{"formula": "SrMg2In9", "sg": "P4/mmm", "xc": "r²SCAN", "E_f [eV atom⁻¹]": -0.17}
{"formula": "PdCrSe4", "sg": "C2/m", "xc": "r2SCAN+rVV10", "Pd 4d projected DOS at the Fermi level (states/eV per Pd atom)": 0.12, "Cr 3d projected DOS at the Fermi level (states/eV per Cr atom)": 0.32, "Se 4p projected DOS at the Fermi level (states/eV per Se atom)": 0.46}